{"formula": "a free-standing (100) film of 6 cation layers cut from monoclinic (P21/c) HfO2", "case": "with 3 H2O taken up on each face per 27 Å² cell", "xc": "HSE06 on r2SCAN+rVV10 geometries", "remark": "not checked against measurements; some molecules are loosely bound and turn easily; sensitive to the arrangement of H; the k-mesh can miss a band edge", "ionization energy of the surface with the higher vacuum level [eV]": 8.55, "ionisation energy on the lower-vacuum-level side [eV]": 7.31, "E_vac − E_CBM at the surface with the higher vacuum level [eV]": 2.69, "EEA on the low-vacuum-level side of the slab [eV]": 1.45, "calculated Eg (counting any surface states) [eV]": 5.86}
{"formula": "a free-standing (100) film of 6 cation layers cut from antipolar orthorhombic (Pbca) ZrO2", "case": "indexed on a 10.1 × 5.3 × 5.1 Å cell, with 2 HF taken up on each face per 27 Å² cell", "xc": "HSE06 on r2SCAN+rVV10 geometries", "remark": "not checked against measurements; sensitive to the arrangement of H; the k-mesh can miss a band edge", "ionization energy averaged over both surfaces [eV]": 8.89, "electron affinity referenced to the mean vacuum level of the two surfaces [eV]": 3.28, "calculated Eg (counting any surface states) [eV]": 5.62}
{"formula": "a free-standing (011) film of 8 cation layers cut from monoclinic (P21/c) Hf0.5Zr0.5O2", "case": "Hf and Zr in alternate planes, with 1 H2O taken up on each face per 38 Å² cell", "xc": "r2SCAN+rVV10", "remark": "not checked against measurements; sensitive to the arrangement of H; the k-mesh can miss a band edge", "ionization energy averaged over both surfaces [eV]": 6.17, "electron affinity referenced to the mean vacuum level of the two surfaces [eV]": 1.79, "calculated Eg (counting any surface states) [eV]": 4.38}